Simulation summary

Within PET-OMat-S (machine-learned potential), SiO2 (P6222) is found to have a ΔE (vs. Ima2 phase) of 5.33 meV per atom.